{"formula": "Al6Cu5Ir", "sg": "No. 47", "case": "neutral vacant Cu site (Va_Cu) (next to 8 Al), 24-atom cell", "xc": "PBEsol", "density of states N(E) averaged over approximately E_F ± 0.4 eV [states/eV per atom]": 0.243}